Calculated properties

According to r²SCAN, Ba2ScO3F in No. 129 has a bulk modulus of 92 GPa. At the r2SCAN+rVV10 level, CaV2F12 in No. 2 shows a bulk modulus of 18 GPa.